Computed values

wurtzite gallium(III) nitride (P6₃mc, hexagonal), Ga_N, charge -1, spin 1/2, about Cs symmetry, nucleus: Ga with 3 N at 1.97 to 1.98 Å and 1 Ga at 2.20 Å, 2.2 Å from the atom with the most spin
functional: DFT-HSE06
remark: the isotropic part lacks core polarization
isotropic ⁶⁹Ga hyperfine coupling a: -46.7 MHz
axial ⁶⁹Ga hyperfine coupling b (A∥ = a + 2b): 4.22 MHz